Cu2Ga2S3Te (space group P3m1) by LAK (remark: doubtful: it includes the strain energy of another functional's geometry) => ΔHf -0.32 eV per atom
AuAlS2 (space group P42/m) by r2SCAN+rVV10 (remark: doubtful: it includes the strain energy of another functional's geometry) => ΔHf -0.79 eV per atom
Ba2ScTaO6 (space group P4/mmm) by DFT-PBEsol => ΔHf -3.27 eV per atom
TlCaRhI6 (space group P312) by DFT-r2SCAN => ΔHf -1.04 eV per atom
InGa2AlSb4 (space group Cm) by DFT (LDA) (remark: doubtful: it includes the strain energy of another functional's geometry) => ΔHf -0.10 eV per atom
TlCu2Bi (space group Pmmn) by N12 => ΔHf 0.16 eV per atom
LiAg3TiSe4 (space group P-43m) by DFT-HSE06 => ΔHf -0.75 eV per atom
Na2PbCl4 (space group Cmmm) by DFT-PBEsol => ΔHf -1.54 eV per atom
Ba2AuSb (space group P4/mmm) by DFT-r2SCAN => ΔHf -1.02 eV per atom
BaSrPdAg (space group Amm2) by DFT-PBEsol => ΔHf -0.39 eV per atom
SrZn2F6 (space group P-31m) by DFT-PBEsol => ΔHf -2.85 eV per atom
Ta4Cr (space group I4/m) by RPA@r2SCAN (remark: doubtful: it includes the strain energy of another functional's geometry) => ΔHf 0.02 eV per atom
LaIr2GeSi (space group I4mm) by DFT-PBEsol => ΔHf -0.94 eV per atom
Mg2LaZn2 (space group I4/mmm) by DFT-r2SCAN => ΔHf -0.26 eV per atom
EuNiZnAl2 (space group I4mm) by PET-OMat-S (machine-learned potential) => ΔHf -0.42 eV per atom
SnGeSeTe (space group R3m) by DFT-PBEsol => ΔHf -0.26 eV per atom
TiAgAl2 (space group P4/mmm) by PET-OMAD-S (machine-learned potential) => ΔHf -0.28 eV per atom
Cs2RhClBr5 (space group I4mm) by DFT-r2SCAN => ΔHf -1.35 eV per atom
K2LaBiSe4 (space group P2/m) by DFT-PBEsol => ΔHf -1.29 eV per atom
TiSi4C5 (space group I-4m2) by DFT (LDA) (remark: doubtful: it includes the strain energy of another functional's geometry) => ΔHf -0.18 eV per atom
SrCa3Se8 (space group P2) by AM05 => ΔHf -1.34 eV per atom
Mg4HgZnO6 (space group C2/m) by DFT-r2SCAN => ΔHf -2.19 eV per atom
YZnAs (space group P-6m2) by DFT-PBEsol => ΔHf -0.79 eV per atom
CaZrBi2 (space group R-3m) by PET-OMat-S (machine-learned potential) => ΔHf -0.52 eV per atom